First-principles data

Crystal; Space group; System; Method; Remark; Result
beta-Si3N4; P6_3/m, no. 176; arsenic at the nitrogen position (As_N), charge +2, on the N site with 3 Si at 1.73 Å, atom: N with 3 Si at 1.89 Å and 1 As at 2.05 Å, 2.0 Å from the defect; r2SCAN ΔSCF; such values missed their lab check; "N 1s core-level shift relative to the same site in the perfect crystal 2.82 eV; N 1s core-level binding energy shift relative to the average over N sites in the perfect crystal 2.52 eV; initial-state component of the nitrogen 1s XPS chemical shift, referenced to the same crystallographic site in the defect-free host 3.58 eV; screening contribution to the N 1s binding-energy shift with respect to the corresponding site in the pristine crystal -0.76 eV"
bare Al(111) surface; -; N atom (bonded to 3 Al of the surface) of adsorbed atomic N, 0.91 nm⁻² coverage; PBEsol ΔSCF on r2SCAN+rVV10 geometries; not checked against measurements; ΔBE(N 1s) vs. N bonded to 3 H in gas-phase NH3, after adding the work function Φ of the adsorbate-free surface -5.59 eV
α-GaN; -; arsenic-gallium pair (As_N–Ga_i), charge +3, atom: N with 5 Ga at 1.98 to 2.11 Å, 2.0 Å from the defect; PBEsol ΔSCF on r2SCAN geometries; such values missed their lab check; E_B(N 1s) − E_B(N 1s, perfect crystal) 1.68 eV
bare monoclinic-phase HfO2 (-111) substrate; -; "N atom (bonded to 2 H and C, and to Hf of the surface; donating an H bond to O) of intact adsorbed aniline, 0.76 nm⁻² coverage"; PBEsol ΔSCF on r2SCAN+rVV10 geometries; not checked against measurements; N 1s core-level shift with respect to N bound to 2 H and C in gaseous aniline 0.09 eV
SiO2/Si3N4 stack; -; "N atom (bonded to 3 Si at 1.70 to 1.79 Å; 3.3 Å from the defect's centre; 3.7 Å into the amorphous Si3N4 from the interface) at an N vacancy (charge 0; spin moment 1 μB; 5.8 Å into the amorphous Si3N4 from the interface) in a stack"; HSE06 ΔSCF; "atoms' shifts narrowly missed their lab check; one small model of the interface; the mean of any spin-split line; atoms move off their sites"; ΔBE (N 1s, same atom, with defect minus without) -0.27 eV
SiO2 on the polar faces of GaN; -; "N atom (bonded to 4 Ga at 1.89 to 2.17 Å; 1.9 Å from the defect's centre; 1.2 Å into the GaN from the interface at the Ga face (0001) of GaN) at a Ga dangling bond (backed by three N) (charge +1; 1.1 Å into the GaN from the interface at the Ga face (0001) of GaN) in a stack"; HSE06 ΔSCF; "atoms' shifts narrowly missed their lab check; one small model of the interface"; ΔBE (N 1s, same atom, with defect minus without) 0.94 eV
amorphous SiO2 with 4.1 OH groups/nm²; -; "N atom (in C6H16HfN2; bonded to 2 C and Hf; one of 2 alike) of the adsorbed product of the step O-H* + O-Hf(NEtMe)3* → (O)2Hf(NEtMe)2* + HNEtMe (earlier: Hf(NEtMe)4 binds at O-H and loses NEtMe as HNEtMe), 0.69 nm⁻² coverage"; HSE06 ΔSCF on r2SCAN+rVV10 geometries; "not checked against measurements; one small patch, and a learned potential made the glass; the surface is metastable, as it has a lower form; the product may have lower forms"; XPS chemical shift of N 1s referenced to N bonded to 2 C and one Hf in TEMAHf vapor 0.47 eV
clean C54 TiSi2(001) surface; -; "N atom (in C12H29N3Ta; bonded to 2 C and Ta, and to Ti of the surface) of reacted Ta(NtBu)(NEt2)3 (split into C12H29N3Ta (on Si and Ti) and C4H10N (on Si and Ti)), 0.64 nm⁻² coverage"; r2SCAN ΔSCF on r2SCAN+rVV10 geometries; "not checked against measurements; the thin slab distorts; the surface is metastable, as it has a lower form; other products may be lower"; "core-level N 1s binding-energy shift (relative to N bonded to 2 C and Ta in gaseous Ta(NtBu)(NEt2)3, after adding the adsorbate-free surface's work function) -0.56 eV; initial-state part of the N 1s shift (relative to N bonded to 2 C and Ta in gaseous Ta(NtBu)(NEt2)3, after adding the adsorbate-free surface's work function) 1.28 eV; final-state (screening) part of the N 1s shift (relative to N bonded to 2 C and Ta in gaseous Ta(NtBu)(NEt2)3, after adding the adsorbate-free surface's work function) -1.84 eV"
(111) surface of iridium with 25% of its fcc hollows occupied by oxygen in a 2×2 superstructure; -; "N atom (bonded to 2 C and Hf; one of 2 alike) of intact adsorbed Hf(NMe2)4, 0.98 nm⁻² coverage"; RPBE ΔSCF on r2SCAN+rVV10 geometries; not checked against measurements; N 1s core-level shift (CLS) referenced to N with 2 C and one Hf as neighbors in the free Hf(NMe2)4 molecule, with the adsorbate-free substrate's work function added 0.04 eV
hydroxylated α-Al2O3(0001) (15.3 bridging OH/nm²); -; "N atom (in C4H12NSi; bonded to H, C and Si; accepting an H bond from O) of the adsorbed product of the step O-H* + SiH2(NHtBu)2 → O-SiH2(NHtBu)* + tBuNH2, 0.73 nm⁻² coverage"; r2SCAN ΔSCF on r2SCAN+rVV10 geometries; "not checked against measurements; the product may have lower forms"; "core-level N 1s binding-energy shift (relative to N bonded to H, C and Si in gaseous SiH2(NHtBu)2) -0.86 eV; initial-state part of the N 1s shift (relative to N bonded to H, C and Si in gaseous SiH2(NHtBu)2) -0.04 eV; final-state (screening) part of the N 1s shift (relative to N bonded to H, C and Si in gaseous SiH2(NHtBu)2) -0.82 eV"
H/Ge(100)-(2×1) (1 ML, one H per dimer atom); -; "N atom (in C2H6N; bonded to 2 C, and to Ge of the surface) of the adsorbed product of the step Ge-H* + SiMe3(NMe2) → Ge-NMe2* + SiHMe3, 0.78 nm⁻² coverage"; r2SCAN ΔSCF on r2SCAN+rVV10 geometries; "not checked against measurements; the product may have lower forms"; "N 1s core-level shift relative to N bonded to 2 C and one Si in gas-phase SiMe3(NMe2) -1.29 eV; N 1s core-electron binding-energy shift excluding final-state relaxation, relative to N coordinated by 2 C and Si in gas-phase SiMe₃(NMe₂) 0.94 eV; final-state contribution to the N 1s core-level shift relative to N bonded to 2 C and Si in gas-phase SiMe3(NMe2) -2.23 eV"
bare Cu(111); -; N atom (bonded to 2 C) of intact adsorbed 1,2,4-triazole, coverage 1.14 per nm²; RPBE ΔSCF on r2SCAN+rVV10 geometries; "not checked against measurements; a charge-transfer final state, so the main line may lie higher"; core-level N 1s binding-energy shift (relative to N bonded to 2 C in gaseous triazole, after adding the adsorbate-free surface's work function) -1.05 eV
Si3N4 on the polar faces of Al0.25Ga0.75N; -; "N atom (bonded to 1 Al at 1.89 Å and 3 Ga at 1.95 to 1.96 Å; 5.9 Å into the Al0.25Ga0.75N from the interface at the N face (000-1) of Al0.25Ga0.75N) in a stack"; PBEsol ΔSCF on HSE06 geometries; "atoms' shifts narrowly missed their lab check; one small model of the interface"; "nitrogen 1s binding energy minus its average over the interior of the Al0.25Ga0.75N -0.01 eV; initial-state ΔBE(N 1s) vs. mean line in the Al0.25Ga0.75N interior -0.01 eV; final-state contribution to the N 1s core-level shift relative to the mean line inside the Al0.25Ga0.75N 0.00 eV"
clean Si-Co-Si trilayer-terminated CoSi2(111); -; N atom (bonded to 2 H, and to Si and Co of the surface) of intact adsorbed NH2, 0.91 nm⁻² coverage; RPBE ΔSCF on r2SCAN+rVV10 geometries; not checked against measurements; ΔBE(N 1s) vs. N bonded to 3 H in gas-phase NH3, after adding the work function Φ of the adsorbate-free surface -1.72 eV
bare Ru(0001) surface; -; N atom (bonded to H, C and N, and to Ru of the surface) of intact adsorbed benzotriazole, 0.99 nm⁻² coverage; r2SCAN ΔSCF on r2SCAN+rVV10 geometries; not checked against measurements; "core-level N 1s binding-energy shift (relative to N bonded to H, C and N in gaseous benzotriazole, after adding the adsorbate-free surface's work function) -1.49 eV; initial-state part of the N 1s shift (relative to N bonded to H, C and N in gaseous benzotriazole, after adding the adsorbate-free surface's work function) 1.46 eV; final-state (screening) part of the N 1s shift (relative to N bonded to H, C and N in gaseous benzotriazole, after adding the adsorbate-free surface's work function) -2.95 eV"
amorphous InGaZnO4 with 6.9 OH groups/nm²; -; N atom (bonded to 2 C and Ti, and to Ga of the surface) of intact adsorbed Ti(NMe2)4, 0.86 nm⁻² coverage; HSE06 ΔSCF on r2SCAN+rVV10 geometries; "not checked against measurements; one small patch, and a learned potential made the glass; the surface is metastable, as it has a lower form"; ΔBE(N 1s) vs. N bonded to 2 C and Ti in Ti(NMe2)4(g) 0.48 eV
bare Mo(110) surface; -; N atom (bonded to 2 C and Si, and to Mo of the surface) of intact adsorbed SiMe3(NMe2), 0.89 nm⁻² coverage; RPBE ΔSCF on r2SCAN+rVV10 geometries; "not checked against measurements; at best metastable, as a reacted form is lower"; N 1s core-level shift vs. N bound to 2 C and Si in gas-phase DMATMS after adding the work function of the adsorbate-free surface 0.41 eV
GaN(1-100) with an overlayer of Si3N4; -; "N atom (bonded to 1 H at 1.02 Å and 3 Ga at 1.90 to 1.94 Å; 1.0 Å into the GaN from the interface) in a stack"; r2SCAN ΔSCF on HSE06 geometries; "atoms' shifts narrowly missed their lab check; one small model of the interface"; nitrogen 1s binding energy minus its average over the interior of the GaN 0.58 eV
pseudomorphic Al0.25Ga0.75N/GaN(0001); -; "N atom (bonded to 1 Al at 1.89 Å and 3 Ga at 1.95 Å; 5.1 Å from the defect's centre; 4.2 Å into the Al0.25Ga0.75N from the interface at the N face (000-1) of GaN) at an N vacancy (charge 0; spin moment 1 μB; 0.9 Å into the GaN from the interface at the N face (000-1) of GaN) in a stack"; PBEsol ΔSCF on HSE06 geometries; "atoms' shifts narrowly missed their lab check; one small model of the interface; the alloy is an ordered stand-in; the mean of any spin-split line"; ΔBE (N 1s, same atom, with defect minus without) 0.05 eV
amorphous Ta2O5 with 4.7 OH groups/nm²; -; "N atom (in C6H18N3Ti; bonded to 2 C and Ti; accepting an H bond from O; one of 3 alike) of the adsorbed product of the step O-H* + Ti(NMe2)4 → O-Ti(NMe2)3* + HNMe2, 0.79 nm⁻² coverage"; PBEsol ΔSCF on r2SCAN+rVV10 geometries; "not checked against measurements; one small patch, and a learned potential made the glass; the surface is metastable, as it has a lower form; the product may have lower forms"; ΔBE(N 1s) vs. N bonded to 2 C and Ti in Ti(NMe2)4(g) -0.53 eV
cubic Sc2O3; -; nitrogen-vacancy pair (N_O–V_O), charge +1, atom: N with 4 Sc at 1.99 to 2.29 Å, part of the defect; PBEsol ΔSCF on r2SCAN geometries; such values missed their lab check; N 1s BE shift referenced to the nitrogen-on-oxygen defect with charge -1 0.75 eV
bare W(110) surface; -; "N atom (in C5H15N2Si; bonded to 2 C and Si) of reacted SiMe2(NMe2)2 (split into C5H15N2Si (on W) and CH3 (on W)), 0.88 nm⁻² coverage"; RPBE ΔSCF on r2SCAN+rVV10 geometries; "not checked against measurements; other products may be lower"; vacuum-referenced N 1s binding-energy shift (work function of the adsorbate-free surface added) vs. gas-phase SiMe2(NMe2)2 (N bonded to 2 C and Si) -0.61 eV
wurtzite AlN; P6_3mc, no. 186; oxygen-vacancy pair (O_N–V_Al), charge -2, atom: N with 3 Al at 1.78 to 1.80 Å, 2.1 Å from the defect; r2SCAN ΔSCF; such values missed their lab check; "E_B(N 1s) − E_B(N 1s, perfect crystal) -2.62 eV; initial-state component of the nitrogen 1s XPS chemical shift, referenced to the defect-free host -2.53 eV; screening contribution to the N 1s binding-energy shift with respect to the pristine crystal -0.09 eV"
c-Si; -; carbon-nitrogen pair (C_Si–N_i), charge -1, atom: N with 2 Si at 1.63 to 1.65 Å, part of the defect; HSE06 ΔSCF on r2SCAN geometries; "such values missed their lab check; one k-point can split like atoms by about 0.3 eV"; N 1s BE shift referenced to the nitrogen-on-silicon defect with charge -1 -2.42 eV
clean TiN(100); -; N atom (bonded to 2 H and C, and to Ti of the surface) of intact adsorbed BuNH2, 0.86 nm⁻² coverage; RPBE ΔSCF on r2SCAN+rVV10 geometries; "not checked against measurements; the hole is probably overscreened in this small cell"; core-level N 1s binding-energy shift (relative to N bonded to 2 H and C in gaseous BuNH2, after adding the adsorbate-free surface's work function) -1.37 eV
clean MgO(100); -; "N atom (bonded to 2 C and Hf, and to Mg of the surface; N-C 1.46 Å, N-Hf 2.15 Å, N-surface Mg 2.29 Å; one of 2 alike) of intact adsorbed Hf(NMe2)4, 0.71 nm⁻² coverage"; PBEsol ΔSCF on r2SCAN+rVV10 geometries; not checked against measurements; N 1s binding energy shift relative to N bonded to 2 C and one Hf in gas-phase TDMAH -0.61 eV
hydroxyl-covered monoclinic ZrO2(-111) with a bridging OH density of 4.5 × 10¹⁴ cm⁻²; -; "N atom (in C12H33HfN4; bonded to 2 C and Hf; one of 2 alike) of reacted Hf(NEtMe)4 (turned into C12H33HfN4 (with H from the slab, on O and Zr)), 0.75 nm⁻² coverage"; HSE06 ΔSCF on r2SCAN+rVV10 geometries; "not checked against measurements; other products may be lower"; XPS chemical shift of N 1s referenced to N bonded to 2 C and one Hf in TEMAHf vapor -0.52 eV
nitrogen-containing SiO2 on the (001) surface of silicon; -; "N atom (bonded to 3 Si at 1.75 to 1.78 Å; 3.4 Å from the defect's centre; 2.1 Å into the amorphous SiO2 from the interface) at a Si dangling bond (backed by three Si, a centre of the Pb family) (charge 0; spin moment 1 μB; 1.0 Å into the Si from the interface) in a stack"; HSE06 ΔSCF; "atoms' shifts narrowly missed their lab check; one small model of the interface; the mean of any spin-split line"; ΔBE (N 1s, same atom, with defect minus without) 0.00 eV